Calculated properties

- amorphous ZnSnO3, reaction Sn-O + H2 → Sn-H + H-O of one molecule with one Sn-O bond, at one 1.96 Å bond picked for a low product, with the attacked Sn bonded to 5 O, and the leaving O to 1 Sn and 2 Zn at angles of 110° and 112° to the bond, before the molecule comes: r2SCAN+rVV10 (remark: a learned potential made the glass) Bader charge on Sn at the site of attack 2.46 e, q_Bader(leaving O) -1.24 e